First-principles data

At the r²SCAN level, an As substitutional on Se (AsSe) (next to 6 Pb) in SnPb3S2Se2 (Pmm2) (1 of 8 replaced) shows a substitution energy of 1.66 eV.

According to r²SCAN, a Be substitutional on Si (BeSi) in Ta2Si (I4/mcm) (dopant: Be, 25%) has a lattice constant a of 6.144 Å, a lattice constant c of 4.987 Å, a mean distance from the doped site to its 10 nearest neighbours of 2.557 Å and a change in volume per atom of -2.014 %.

At the GGA-PBEsol level, the (100) Bi2FeF8 surface (C2/m) (9.3 Å thick film) shows a surface energy of 0.78 J/m².

At the LDA level, the (11-20) SnPbO3 surface (R-3) (10.9 Å thick film) shows an ionization potential of 6.44 eV.